Simulation summary

## Pt7Ni2 intermetallic in No. 162
GGA-PBEsol results
remark: without LO-TO splitting
ω_max(Γ): 215 1/cm

## IF3 in Cmc21, at 2 GPa
HSE06+D3(BJ) results
V/N: 16.0 Å³ per atom

## SnGe5Pb2 in Cmm2
GGA-PBEsol results
remark: without LO-TO splitting
ω_max(Γ): 227 1/cm

## hafnium molybdenum boride HfMoB4 in No. 191
r²SCAN results
V/N: 9.3 Å³ per atom

## TiAgAl intermetallic in No. 71
GGA-PBEsol results
V/N: 16.1 Å³ per atom

## Ca2ZnNi2 in Immm, -0.8% biaxial strain in the (100) plane
HSEsol results
remark: without LO-TO splitting
ω_max(Γ): 218 1/cm

## Ga3AlAsSb3 in P3m1, -3% uniaxial strain along [11-20]
PET-OMAD-S (machine-learned potential) results
wavenumber of the lowest-lying optical phonon at the Brillouin zone centre (negative if imaginary): 35.83 1/cm

## WMoSi2C4 in P3m1, +2% uniaxial strain along [0001]
GGA-PBEsol results
wavenumber of the lowest-lying optical phonon at the Brillouin zone centre (negative if imaginary): 67.31 1/cm

## ZrRhNiCu intermetallic in No. 47
PET-OMAD-S (machine-learned potential) results
remark: without LO-TO splitting
ω_max(Γ): 238 1/cm

## scandium indium yttrium nitride ScIn2YN4 in No. 160
GGA-PBEsol results
remark: without LO-TO splitting
ω_max(Γ): 589 1/cm

## tantalum niobium nitride Ta2NbN3 in No. 38
HSE06 results
density of states within about 0.4 eV of the Fermi energy: 0.027 states/eV per atom

## rubidium titanium fluoride Rb2TiF6 in No. 225
GGA-PBEsol results
formation energy: -3.28 eV atom⁻¹

## Bi4S3SeTe2 in No. 160
HSE06+D3(BJ) results
calculated minimum vertical band gap: 0.610 eV

## Cd3ZnTe4 in Amm2, -3% uniaxial strain along [100]
HLE16 results
calculated minimum vertical band gap: 1.466 eV

## Ti2NbAlC2 in P63mc
PET-OMat-S (machine-learned potential) results
VRH shear modulus G: 122.1 GPa
Hill-averaged Young's modulus: 294.5 GPa
elastic stiffness constant C11: 333.8 GPa
elastic stiffness constant C12: 88.22 GPa
elastic stiffness constant C13: 88.30 GPa
elastic stiffness constant C33: 308.1 GPa

## B4N2PAs in No. 160
GFN1-xTB (tight binding) results
remark: without LO-TO splitting
ω_max(Γ): 1012 1/cm

## Eu2Cu2SiGe in P-6m2
GGA-PBEsol results
ρ: 7.308 g cm⁻³
average nearest-neighbor distance: 2.629 Å
lattice parameter a: 4.117 Å
c-axis lattice parameter: 8.233 Å
mean distance between the europium site and the 12 closest atoms: 3.144 Å

## magnesium mercury zinc selenide Mg2HgZn2Se5 in No. 119, at 0.5 gigapascals
r²SCAN results
remark: without LO-TO splitting
ω_max(Γ): 337 1/cm

## RuPt2Al4 intermetallic in No. 166, -2% strain applied along the [0001] axis
HSE12s+SOC results
calculated E_gap: 0.00 eV

## Cd2Zn3S4Se in No. 44
GGA-PBEsol results
S-wave velocity of the polycrystalline material: 2.288 km/s
Debye temperature from elastic constants: 273.3 K

## WC-type ZrTe
vdW-DF-C09 results
density of states within about 0.4 eV of the Fermi energy: 0.267 states/eV per atom

## lanthanum gallium silicide La2GaSi2 in No. 127, lattice parameters set to Y2GaSi2 values
HISS results
density of states within about 0.2 eV of the Fermi energy: 0.315 states/eV per atom

## Mn8B3C in No. 89
LAK results
remark: doubtful: it includes the strain energy of another functional's geometry
energy relative to the composition-weighted average of Mn2B and Mn2C in their I4/mcm forms: 112.3 meV/atom

## magnesium tungsten chloride MgWCl6 in No. 148
r²SCAN results
K0: 32 GPa

## barium silver silicide BaAg2Si2 in No. 139, -2% (110) biaxial strain
PET-OMat-S (machine-learned potential) results
wavenumber of the lowest-lying optical phonon at the Brillouin zone centre (negative if imaginary): 68.50 1/cm

## Cd3Pt4Li intermetallic in No. 139
GGA-PBEsol results
density of states within about 0.2 eV of the Fermi energy: 0.306 states/eV per atom
VRH shear modulus G: 56.67 GPa
Hill-averaged Young's modulus: 151.6 GPa
elastic stiffness constant C11: 207.8 GPa
elastic stiffness constant C12: 130.8 GPa
elastic stiffness constant C13: 132.0 GPa

## Ga4NAs2Sb in No. 82
GGA-PBEsol results
formation energy: -0.16 eV atom⁻¹

## Rb2CaThO4 in P2/m
r²SCAN results
ρ: 5.707 g cm⁻³
average nearest-neighbor distance: 2.487 Å
lattice parameter a: 6.174 Å
unit-cell edge length b: 3.662 Å
c-axis lattice parameter: 6.846 Å
lattice angle β of the conventional cell: 107.6 degrees

## NaRa2O6Br in No. 225, lattice parameters set to NaRa2O6I values
r²SCAN results
remark: without LO-TO splitting
ω_max(Γ): 604 1/cm

## Li4CuNBrCl in Imm2, +0.5% biaxial strain in the (010) plane
r²SCAN results
remark: without LO-TO splitting
ω_max(Γ): 743 1/cm

## Ba2SiGeO6 in No. 4
GGA-PBEsol results
average bond length from Si to its 4 closest atoms: 1.648 Å
average bond length from Ge to its 4 closest atoms: 1.769 Å

## LiIr intermetallic in No. 187
GGA-PBEsol results
density of states within about 0.2 eV of the Fermi energy: 0.636 states/eV per atom
Drude plasma energy ħω_p averaged over directions: 7.093 eV
Drude ħω_p (ab-plane component): 8.679 eV
ωp ∥ c: 0.515 eV
bulk resistivity × MFP, directional mean: 7.936 10⁻¹⁶ Ω m²
in-plane ρλ product: 5.307 10⁻¹⁶ Ω m²